DFT results

Task: estimate the r²SCAN+rVV10 result for trigonal Sb₂Te(0001) on a tetragonal Ga₂AsP(100) [zincblende (110)] substrate (remark: this method failed a lab check: work of separation).
Answer: ideal work of separation 0.474 J m-2

Task: estimate the r²SCAN+rVV10 result for Ag(001) on TaN-ended Ta₂N(101̄1).
Answer: ideal work of separation 1.94 J m-2, W_adh (upper limit 2 × metal surface energy) 1.94 J m-2, equilibrium contact angle 60.1 deg and interfacial spacing d 2.11 Å

Q: What does r²SCAN+rVV10 give for tetragonal CuGaSe₂(110) on a spinel MgSc₂S₄(110) substrate?
A: The ideal work of separation is 0.603 J m-2, the shortest interatomic distance across the interface is 2.26 Å and the interface dipole potential is 0.306 eV.

Task: estimate the r²SCAN+rVV10 result for orthorhombic La₄O₄Se₃(100) on a tetragonal BaAl₂Te₄(100) substrate, coincidence cell 2.
Answer: ideal work of separation 0.266 J m-2, shortest interatomic distance across the interface 3.23 Å and interface dipole potential -0.523 eV

Task: estimate the r²SCAN+rVV10 result for monoclinic AlNbO₄(110) on a cubic LaAlO₃(110) substrate.
Answer: ideal work of separation 2.07 J m-2, shortest interatomic distance across the interface 1.86 Å and interface dipole potential 0.623 eV

Q: What does r²SCAN+rVV10 give for R-3m BaGeF6(11-20) on P63/mmc MoTe2(0001)?
A: The ideal work of separation is 0.237 J m-2, the shortest interatomic distance across the interface is 3.15 Å and the interface dipole potential is 0.159 eV.

Task: estimate the r²SCAN+rVV10 result for Pm-3n Nb3Ge(111) on Fm-3m Cu(111), fit 4.
Answer: ideal work of separation 3.19 J m-2, shortest interatomic distance across the interface 2.46 Å and Φ(Nb₃Ge) − Φ(Cu) -1.21 eV

Task: estimate the r²SCAN+rVV10 result for monoclinic CoGe(110) on a hexagonal CaAgAs(0001) substrate (remark: this method failed a lab check: work of separation).
Answer: ideal work of separation 1.24 J m-2

Q: What does r²SCAN+rVV10 give for Pm-3m AuZn(111) on P63/mmc NiSb(10-10), fit 3?
A: The ideal work of separation is 1.72 J m-2, the shortest interatomic distance across the interface is 2.35 Å and the Φ(AuZn) − Φ(NiSb) is -0.322 eV.

Q: What does r²SCAN+rVV10 give for anti-ThCr2Si2-type La₂BiO₂(101) on a delafossite PtCoO₂(0001) substrate?
A: The ideal work of separation is 3.07 J m-2, the shortest interatomic distance across the interface is 2.20 Å and the Φ(La₂BiO₂) − Φ(PtCoO₂) is -2.02 eV.

Q: What does r²SCAN+rVV10 give for cubic LaSe(100) on a cubic Y₂Ti₂O₇(100) substrate (remark: this method failed a lab check: work of separation)?
A: The ideal work of separation is 1.24 J m-2.

Task: estimate the r²SCAN+rVV10 result for orthorhombic FeB(001) on a fcc Cu(100) substrate.
Answer: ideal work of separation 3.43 J m-2, shortest interatomic distance across the interface 2.03 Å and Φ(FeB) − Φ(Cu) 0.169 eV

Task: estimate the r²SCAN+rVV10 result for Pd(001) on ScPO4(100) (zircon structure) (remark: this method failed a lab check: a work of adhesion's change between two substrates).
Answer: ideal work of separation 0.830 J m-2, W_adh (upper limit 2 × metal surface energy) 0.832 J m-2 and equilibrium contact angle 127 deg

Q: What does r²SCAN+rVV10 give for P4/nmm LaSF(001) on Pnma Ca2Si(001)?
A: The ideal work of separation is 0.878 J m-2, the shortest interatomic distance across the interface is 2.70 Å and the interface dipole potential is 1.61 eV.

Q: What does r²SCAN+rVV10 give for bct In(101) on a rhombohedral Sb₂Te₃(0001) substrate (remark: this method failed a lab check: work of separation)?
A: The ideal work of separation is 0.463 J m-2.

Task: estimate the r²SCAN+rVV10 result for Im-3m Cr(100) on F-43m ZnSe(100), fit 2 (remark: this method failed a lab check: work of separation).
Answer: ideal work of separation 1.75 J m-2